Crystal & Case & Functional & Remark & Transition level above valence band of Si (0/-1) [eV] \\
\hline
silicon dangling bond with three oxygen neighbors close to the interface of nitrided SiO2 with Si(110) & within non-crystalline SiO2, 6.1 Å from interface no. 1 & HISS & one site in one model; one charge is only metastable; the same calculation in HSE06 missed its lab check & 2.50 \\